Calculated properties

1. NiBa3O4 (R-3c), +2.4% uniaxial strain along [11-20]: DFT-HSE06 net spin moment 0.25 μ_B/atom
2. Rb2BaThTe4 (P2/m): DFT-PBEsol (remark: without LO-TO splitting) highest Γ-point phonon frequency 135 cm-1
3. Al2NbTi (Fm-3m), on the lattice of TiNbRu2: SCAN (remark: doubtful) density of electronic states g(E) within roughly 0.2 eV on either side of the Fermi level 0.723 states/eV per atom
4. Zr3Au (Pm-3n), on the lattice of Ti3Au: DFT-PBEsol density of electronic states g(E) within roughly 0.2 eV on either side of the Fermi level 0.891 states/eV per atom